Computed values

rSCAN run on Cu3Au-type Pt3Hf finished: calculated electronic band gap = 0.00 eV
DFT-PBEsol run on GePb3 [Pmmn] finished: calculated electronic band gap = 0.00 eV
GW (G0W0 from PBE) run on Rb3Cl2Br [P-3m1], on the lattice of K3Cl2Br finished: calculated electronic band gap = 7.56 eV
DFT-HSE06 run on CoPbF4 [C2/m] finished: calculated electronic band gap = 4.52 eV
DFT-HSE06 run on BeCd3S2Te2 [Pm], -0.75% biaxial strain in the (001) plane finished: calculated electronic band gap = 1.26 eV
GW (G0W0 from r²SCAN) run on Zn3S2Se [P63mc], at 6 GPa finished: calculated electronic band gap = 3.35 eV
DFT (LDA) run on fluorite-type SiO2 [Fm-3m] finished: calculated electronic band gap = 1.87 eV; vs measured: SiO2 (phase not stated): band gap = 9.0 eV (indirect)
B1WC run on AsCl3 [R-3], at 1.5 GPa finished: calculated electronic band gap = 4.74 eV
DFT-PBEsol run on Pb2Mg2P3As [C2], on the lattice of Mg2Sn2P3As finished: calculated electronic band gap = 0.41 eV
HSEsol run on K2TeBr4I2 [C2/m], -2% biaxial strain in the (010) plane finished: calculated electronic band gap = 2.42 eV
DD-RSH-CAM run on HgBe2CdTe4 [I-42m] finished: calculated electronic band gap = 1.80 eV
DFT-HSE06 run on Al4NiCo2Ru [P4/mmm] finished: calculated electronic band gap = 0.00 eV
DFT (LDA) run on Bi6O8Se [R-3], on the lattice of Bi6O8S finished: calculated electronic band gap = 1.79 eV
PBEsol+DMFT run on Al2CuCo3 [P3m1] finished: calculated electronic band gap = 0.00 eV
PBE0 run on kawazulite (Bi2Te2Se) finished: calculated electronic band gap = 1.18 eV; vs measured: band gap = 0.3 eV (n-type)
DFT-HSE06 run on LaHO2 [P21/m], on the lattice of TbHO2 finished: calculated electronic band gap = 5.55 eV
HISS run on Co3Nb2Ge [P63/mmc] finished: calculated electronic band gap = 0.00 eV
evGW@r²SCAN run on wurtzite MgS [P63mc] finished: calculated electronic band gap = 6.05 eV
DFT-r2SCAN run on AlCuSSe [Pc], P1 order with 50% unlike pairs finished: calculated electronic band gap = 1.94 eV
LDA (VWN) run on Cd5MgS3Te3 [P3m1] finished: calculated electronic band gap = 0.00 eV
PBEsol+SOC run on Co3LuPu4 [I4/mcm] finished: calculated electronic band gap = 0.00 eV
DFT-r2SCAN run on VNbZnO6 [Cm] finished: calculated electronic band gap = 2.51 eV
DFT-r2SCAN run on WZrN2 [P-6] finished: calculated electronic band gap = 0.00 eV
DFT-HSE06 run on ordered Rb0.4Na0.6Br [C2/m] finished: calculated electronic band gap = 5.02 eV